hexagonal gallium(III) nitride, Fe interstitial, charge +3, spin 5/2, about C3v symmetry, nucleus: Ga with 4 N at 1.93 to 2.05 Å, 3.99 Å from the atom with the most spin, mean of 3 alike by DD-PBE0 on HSE06 geometries → ⁶⁹Ga quadrupolar coupling constant C_Q 33.7 MHz, local spin population from Voronoi analysis 0.017 electrons
β-gallia (C2/m), O-site vacancy complexed with C at the O position, charge +1, spin 1/2, on the O site with 3 Ga at a mean 1.91 Å and the O site with 4 Ga at a mean 2.01 Å, about Cs symmetry, nucleus: Ga with 3 O at 1.87 to 1.89 Å and 1 C at 1.94 Å, 1.94 Å from the atom with the most spin by PBEsol on HSE06 geometries (remark: this charge is never the stable one) → ⁶⁹Ga quadrupolar coupling constant C_Q -37.8 MHz, local spin population from Voronoi analysis 0.020 electrons